First-principles data

When CuGaSeTe (I212121) is calculated with HISS, the maximum zone-centre vibrational frequency of the computational cell is 235.7 cm-1.
When Al3InPAs3 (Cm) is calculated with PET-OMat-S (machine-learned potential), the maximum zone-centre vibrational frequency of the computational cell is 258.8 cm-1 and the mixing energy relative to In4PAs3 and Al4PAs3 in the C2/m structure is 15.68 meV atom⁻¹.
We ran PET-OMat-S+D3(BJ) (machine-learned potential) on Ga4As3P (Amm2) and found that its maximum zone-centre vibrational frequency of the computational cell is 355.6 cm-1 and its mixing energy relative to GaAs and GaP in the P42/mnm structure is 5.833 meV atom⁻¹.
We ran r2SCAN meta-GGA on Ca2TiPtO6 (I4/m) and found that its maximum zone-centre vibrational frequency of the computational cell is 820.8 cm-1.